We ran r²SCAN+SOC on p-type conduction in tetragonal Ca₄SnS₅ (I4) and found that its S at carrier concentration 1e+18 cm⁻³ and T = 600 K is 656 μV/K, its S at carrier concentration 1e+19 cm⁻³ and T = 600 K is 457 μV/K, its S at carrier concentration 1e+20 cm⁻³ and T = 600 K is 257 μV/K and its S at carrier concentration 1e+21 cm⁻³ and T = 600 K is 46 μV/K.
We ran r2SCAN on tetragonal LiNi₂P₂ (I4/mmm) and found that its slope of ω(P) for the highest-energy phonon is 8.2 cm-1/GPa, its mode Grüneisen parameter γ of the highest optical phonon is 2.17, its minimum of −∂ln ωi/∂ln V over modes with ωi ≥ 50 cm-1 is 1.2 and its elastic bulk modulus is 129 GPa.